Calculated properties

ωB97M-V/C-PCM//B3LYP-D4 run on H₂SO₄ attack on a Ga(OH)₂(H₂O)-OGa(OH)₂(H₂O) cluster representing Ga₂O₃ with Ga–O bond rupture in aqueous medium, 3 extra explicit H2O, [preassociated etchant] = 1 M, via initial coordination of the entering group to the metal (remark: this method missed its lab check; the metal has fewer neighbors than in many solids, so may react far more easily than its film; the metal may hold too few waters; ωB97M-V's barriers on metals are below measured ones; forms with a further bridge, which can be much lower, were left out) finished: activation free energy at 25 °C (largest rise from the reactants or any earlier minimum) = 67.3 kJ/mol, log10 of the per-bond transition state theory rate in s⁻¹ at 25 °C with 1 M preformed etchant complex = 1.0
rev-vdW-DF2 run on MgCp2 adsorbed on bare RuAl(110), adsorbed without dissociation, 1.00/nm² (remark: partly dissociated, with a bond stretched by over 18%; at best metastable, as a reacted form is lower in r2SCAN+rVV10) finished: shortest adsorbate–surface Mg–Ru distance = 2.72 Å
rev-vdW-DF2 on r2SCAN+rVV10 geometries run on isolated Hf atom on a suspended pristine 1T-TiS₂ monolayer (remark: the same calculation in r2SCAN+rVV10 missed its lab check) finished: transition-state energy relative to the isolated atom, for passage through the sheet = -5.27 eV
r2SCAN meta-GGA run on AuAl2 (Fm-3m), Au-Al divacancy (remark: this method missed its lab check on diffusion in compounds) finished: effective formation energy at 300 °C and exact stoichiometry = 3.52 eV
LAK with a full core hole on r2SCAN geometries run on a-InGaZnO₄, O atom (of a hydroxyl; neighbours Zn at 2.04 Å (which has 4 O), Zn at 2.09 Å (5 O), In at 2.15 Å (6 O); H at 0.987 Å; 0.99 Å from the defect) at interstitial H (charge +1; as a hydroxyl; nearest metals Zn at 2.4 Å, Zn at 2.5 Å, Zn at 2.6 Å, In at 2.7 Å and Zn at 2.9 Å), 1 eV smearing, energy calibration from the experimental ZnO peak position (remark: such values missed their lab check; a learned potential made the glass; includes a lasting rearrangement of the glass) finished: O K-edge absorption onset at a cross section of 0.25 Mb = 533.81 eV, O K-edge XAS intensity-weighted average energy (IWAE, 528–548 eV) = 539.46 eV, E_peak (O K-edge XAS, peak 1 of 2) = 536.6 eV, energy of the 2nd of 2 peaks in the O K-edge XANES = 539.0 eV
HSE06-D3(BJ)//r2SCAN+rVV10 run on Br-passivated Si(001)-(2×1), neutral C atom on Si's site, 2.36 nm² slab cell (remark: r2SCAN+rVV10 missed its lab check) finished: segregation energy from the ninth to the top atomic layer, negative if favourable = 0.61 eV, segregation energy from layer 9 to layer 2, negative if favorable = -0.47 eV, segregation energy from layer 9 to layer 3 (between dimer rows), negative if favorable = 0.45 eV, ΔE_seg (L9 → L3, sub-dimer-row site), <0 favourable = -0.46 eV, segregation energy from the ninth to the fourth atomic layer (between the dimer rows), negative if favourable = 0.30 eV, segregation energy from layer 9 to layer 4 (beneath a dimer row), negative if favorable = -0.42 eV
transition-state theory on optB88-vdW//r2SCAN+rVV10 run on bare Co(0001), reaction CoCp2 → C10H9Co* + H* (by C-H scission; CoCp2 = bis(cyclopentadienyl)cobalt) at a full inhibitor layer of acetylacetone (enol) (bound by Hacac → C5H7O2* + ½ H2; 2.7 per nm²), less one molecule per cell,, 1.47 nm² cell, gas at 10 Pa (remark: not checked against measurements; its electronic state is in doubt; with estimated vibrations) finished: k_B T² d ln k/dT for the reaction from the adsorbed state at 250 °C = 0.57 eV, lg(k/s⁻¹) for the reaction starting from the adsorbed state, 250 °C = 7.6, log10(k_rev/s⁻¹) at 250 °C = 5.8, log10 γ (γ = reaction probability per collision) at 250 °C = 0.0
r2SCAN-D4/SMD//B3LYP-D4 with 12 explicit outer waters run on reaction [Ba(H₂O)₉]²⁺ + HPO₄²⁻ ⇌ [Ba(HPO₄)(H₂O)₇] + 2 H₂O in aqueous solution, ligand, in any protonation state: phosphate (remark: the same calculation in ωB97M-V/SMD missed its lab check; the method's mean absolute error on like measurements is 1.9 log units) finished: binding constant expressed as log10 K at 25 °C = -1.1
HSE06 hybrid DFT run on BN (F-43m), point defect F(N) (remark: a further charge may be stable) finished: most positive stable charge state = 2 e, lowest stable charge state = 0.00 e
optB88-vdW//r2SCAN+rVV10 run on clean (110) facet of W, inhibitor layer of (dimethylamino)dimethyl(octyl)silane (bound by SiMe2(nOct)(NMe2) → SiC11H26N* + CH3*), lateral cell area: 1.48 nm² (remark: r2SCAN+rVV10 missed its lab check on layers' densities and losses; this form may be reached only by further steps) finished: reaction energy per added molecule from 0 to 0.7 per nm² = -3.07 eV, reaction energy per added molecule from 0.7 to 1.3 per nm² = -2.58 eV, reaction energy per added molecule from 1.3 to 2 per nm² = -1.15 eV
rev-vdW-DF2 run on the reaction SiO* → O* + Si* on Ru/Si-terminated CsCl-type RuSi(110) (remark: not checked against measurements; a pose that displaces a surface atom is lower) finished: energy change of the surface reaction, each species adsorbed on its own = 0.36 eV
r2SCAN meta-GGA run on O at the (11-23)[1-100] symmetric tilt grain boundary in hcp Ru, 1.21 solute atoms per nm² (remark: this method missed its lab check) finished: ΔE_seg of the lowest-energy segregation site vs. the most stable bulk Ru site (negative = favourable) = -1.72 eV
r2SCAN + spin-orbit coupling run on Pt5CdP (P4/mmm), r2SCAN structure finished: (ρ₀λ)_a, constant mean free path = 16.6 ×10⁻¹⁶ Ω m², ρλ along the c axis at constant λ = 19.0 ×10⁻¹⁶ Ω m², ρλ (constant λ, from direction-averaged σ) = 17.3 ×10⁻¹⁶ Ω m²
r2SCAN+rVV10 run on OH-terminated amorphous HfO₂ (6.7 OH nm⁻²), HfCl4 adsorbed on a full inhibitor layer of methanesulfonic acid (bound by MeSO3H + OH* → CH3SO3* + H2O; 4.2 per nm²), lateral cell area: 1.19 nm² (remark: one patch of a glass that a learned potential made) finished: Bader charge of the adsorbate = -0.07 e
r2SCAN meta-GGA run on InP (F-43m), 1/6[11-2](111) slip, glide set, p = 10×10²⁰ cm⁻³ (remark: not checked against measurements) finished: γ_us (normal relaxation only) = 925 mJ/m², u_max/u_slip on the γ-line, with relaxation only perpendicular to the slip plane = 0.5, ideal shear strength (atoms relaxed only normal to the slip plane) = 12.70 GPa, generalized stacking fault energy (GSFE) at the end of the slip path, relaxed only normal to the fault plane = 18.4 mJ/m²
r2SCAN+rVV10 run on tetragonal (P42/nmc) ZrO2 with Lu on 3.12% of the cation sites and Nb on 3.12% of the cation sites, stress-free, one quasi-random Zr30LuNbO64 cell (remark: not checked against measurements) finished: direction-averaged optical permittivity = 5.11
PBEsol ΔSCF on r2SCAN+rVV10 geometries run on bare β-Si₃N₄ (0001) surface, surface Si atom (bonded to 3 N, and to C of the adsorbate; 0.3 Å below the adsorbate-free surface's top heavy atom; one of 2 alike) beside intact adsorbed AlMe3, θ = 0.67 nm⁻² (remark: its lab check passed, but had no case like this; the surface is metastable, as it has a lower form; at best metastable, as a reacted form is lower) finished: Si 2p3/2 core-electron binding energy (CEBE) from the adsorbate-free substrate's vacuum level on a scale anchored to one measured line = 106.65 eV, XPS chemical shift of Si 2p3/2 from the substrate component = -0.08 eV
r2SCAN+rVV10 run on polar Pca2₁ phase of ZrO₂ with 6.25 cat.% Gd and compensating vacancies on 1.56% of O sites, (111) film, -2% epitaxial strain, one Zr₃₀Gd₂O₆₃ SQS supercell (remark: the polar phase is strongly distorted) finished: Born effective charge Z* of Gd (average) = 4.08 e, Born effective charge Z* of Zr (average) = 5.37 e, Born effective charge Z* of O (average) = -2.68 e
r2SCAN meta-GGA run on beta-Ga₂O₃, point defect Sr(Ga), at the 4i position with 6 O nearest neighbours at 2.00 Å on average finished: unpaired electron count at charge 0 = 1, unpaired electron count at charge -1 = 0.0
PBE0-D3(BJ)//ωB97X-D3(BJ) run on the gas-phase ion-pair formation e⁻ + RuCl2(CO)4 → RuCl(CO)4⁺ + Cl⁻ + e⁻ (remark: not checked against measurements) finished: thermochemical threshold at 0 K = 7.17 eV
HSE06 hybrid DFT run on trigonal Te (P3₁21), point defect Fᵢ (remark: a lower state may be missing; this method missed its lab check) finished: most positive stable charge state = 1 e, lowest stable charge state = -1 e
r2SCAN on HSE06 geometries run on zinc-blende SiGe, (V(Si)–Hᵢ) defect complex, an ordered alloy, charge 0, spin 1/2, about Cs symmetry, nucleus: Si with 4 Ge at 2.40 to 2.41 Å, 2.4 Å from the atom with the most spin, mean of 2 alike finished: spin-up minus spin-down electron count in the atom's Voronoi cell = 0.038 electrons
DFT-LDA run on a parallel bilayer of InSe midway between AbbA BccB and AbbA CaaC stacking, sites lettered from the bottom, anions in capitals, doped by two symmetric gates, carriers at 300 K, atoms held fixed (remark: not checked against measurements) finished: electronic free energy relative to AbbA BccB stacking with 3×10¹³ holes per cm² = 21.50 meV per unit cell, electronic free energy relative to AbbA BccB stacking with 1×10¹³ holes per cm² = 21.40 meV per unit cell, electronic free energy relative to AbbA BccB stacking with 0.3×10¹³ holes per cm² = 21.26 meV per unit cell, electronic free energy relative to AbbA BccB stacking with no carriers = 21.19 meV per unit cell, electronic free energy relative to AbbA BccB stacking with 0.3×10¹³ electrons per cm² = 21.20 meV per unit cell, electronic free energy relative to AbbA BccB stacking with 1×10¹³ electrons per cm² = 21.16 meV per unit cell
PBEsol + harmonic transition-state theory on rescaled r2SCAN geometries and vibrations run on TiSi (Pnma), H migration by the interstitial mechanism, no tunneling, in the fastest direction, along [010], under 1 bar of H2, as if the solution stayed dilute and no compound formed (remark: not checked against measurements) finished: log10 P (permeability in atoms/m/s, T = 100 °C) = 9.5, log10 P (permeability in atoms/m/s, T = 400 °C) = 13.8, log10 P (permeability in atoms/m/s, T = 800 °C) = 15.8
transition-state theory on CCSD(T)//PBE0-D3(BJ) run on gas-phase reaction SeH(NHMe) → Se + MeNH2 (remark: not checked against measurements; the products need a change of spin) finished: log10 k∞ (s⁻¹) at 200 °C = -3.0, log10 k∞ (s⁻¹) at 300 °C = -0.2, log10 k∞ (s⁻¹) at 400 °C = 1.8
r2SCAN meta-GGA run on amorphous In-Ga oxide (In:Ga = 1:1), Ga atom (bonded to 5 O; to 4 O without the defect; 2.45 Å from the defect) at interstitial H (charge -1; as a hydroxyl; nearest metals Ga at 2.4 Å, Ga at 2.5 Å, Ga at 2.5 Å, Ga at 2.8 Å and In at 2.9 Å) (remark: not checked against measurements; a learned potential made the glass; it may ionize in a larger cell; metals trap two of the electrons, and in HSE06 such forms are almost never as stable as charge +1; includes a lasting rearrangement of the glass; without the cell's charged background, about 0.2 eV higher per unit of positive charge; with the core hole its sign may differ) finished: ΔE_B(Ga 1s, initial state) with respect to the pristine-film Ga average = -0.21 eV, Ga 1s BE shift (initial state only, same atom, defective minus pristine) = -0.04 eV
ωB97X-D3(BJ) run on gaseous SiH2(nPr), name: dihydrido(propyl)silicon finished: silicon–hydrogen distance (centre to ligand) = 1.493 Å, silicon–carbon distance (centre to ligand) = 1.878 Å, C-Si-H bond angle = 111 degrees, hydrogen–silicon–hydrogen angle = 109 degrees
r2SCAN meta-GGA run on amorphous indium gallium zinc oxide with an atomic ratio of In:Ga:Zn = 4:1:1, O atom (bonded to 3 In; 3.09 Å from the defect) at an O vacancy holding two H (charge +2; as one H on metal and a hydroxyl; the missing O was bonded to 3 In and 1 Zn; nearest metals Zn at 1.9 Å, In at 2.1 Å, In at 2.2 Å, In at 2.4 Å and In at 3.6 Å) (remark: such values missed their lab check; a learned potential made the glass) finished: C_Q (e²qQ/h) of ¹⁷O = 4.91 MHz, asymmetry parameter η of the electric field gradient tensor = 0.56
ωB97M-V//ωB97X-D3(BJ) run on gaseous TiCp, name: (cyclopentadienyl)titanium (remark: a ground state's spin is unsure) finished: E(cation, optimized) − E(cation, neutral geometry) = -0.08 eV, ΔE_relax (anion, neutral geometry → anion geometry) = -0.07 eV
RPBE-D3//r2SCAN+rVV10 run on C₂H₄ on an a-SiO₂ surface with an OH density of 4.1 nm⁻², adsorbed without dissociation, 0.69/nm² (remark: the same calculation in r2SCAN+rVV10 missed its lab check; one small patch, and a learned potential made the glass; the surface is metastable, as it has a lower form; at best metastable, as a reacted form is lower in r2SCAN+rVV10) finished: adsorption energy, negative when adsorption is favourable = -0.43 eV
GGA-PBEsol run on oxygen-doped wurtzite GaN (6.25% of the anion sites) with 2.08% compensating cation vacancies, stress-free Ga₄₇N₄₅O₃ supercell, coherent polarization reversal via the layered hexagonal structure (remark: not checked against measurements) finished: ferroelectric switching barrier = 429.2 meV per formula unit, ΔE between final and initial polarization states, E_final − E_initial, with dopants kept on their original sites = -0.1 meV per formula unit
PBE0-D3(BJ)//ωB97X-D3(BJ) run on gas-phase dissociative electron attachment e⁻ + Mo(O)MeCl → MoMeCl + O⁻ (remark: not checked against measurements) finished: thermochemical threshold at 0 K = 5.06 eV